{"compound": "monoclinic Pd4Au3In2", "space_group": "C2/m, #12", "method": "SevenNet-l3i5 (machine-learned potential)", "lowest ω_opt(Γ) (< 0 if imaginary) [1/cm]": 43.02}
{"compound": "InAlPAs", "space_group": "Pmn21", "system": "(100) surface, 4.1 Å film", "method": "WC", "remark": "doubtful: it includes the strain energy of another functional's geometry", "surface energy per unit area [J m⁻²]": 0.61}
{"compound": "MgLa2Zn3Ga4", "space_group": "C222", "system": "Ge substituting for Ga (site 2 of 3), 1 in 12", "method": "r2SCAN meta-GGA", "density of states N(E) averaged over approximately EF ± 0.4 eV [states/eV per atom]": 0.304}
{"compound": "hexagonal ScAl2N3", "space_group": "P-6m2, #187", "system": "neutral aluminum monovacancy (site 3 of 3), pure-element reservoirs, 48-atom supercell", "method": "MS-PBEl", "remark": "doubtful: it includes the strain energy of another functional's geometry", "formation enthalpy [eV]": 7.03}
{"compound": "Ca2Rh3Zn", "space_group": "R-3m", "system": "neutral Zn-on-Rh antisite, 24-atom cell, from the pure elements", "method": "DFT (PBEsol)", "formation enthalpy [eV]": -0.29}
{"compound": "(110) monoclinic CaCoTeO5 surface", "space_group": "C2/c, #15", "system": "thickness t = 10.1 Å", "method": "HSE06 hybrid DFT", "magnetization M [μB/atom]": 0.38}
{"compound": "V5RhPt4", "space_group": "P4/mmm", "system": "(110) surface, 3.8 Å film", "method": "r2SCAN meta-GGA", "vacuum work function [eV]": 4.67}
{"compound": "tetragonal NaAlI4", "space_group": "I-4, #82", "system": "gallium substitutional on aluminum, 1 of 8 replaced", "method": "DFT-LDA", "substitution energy [eV]": 0.83}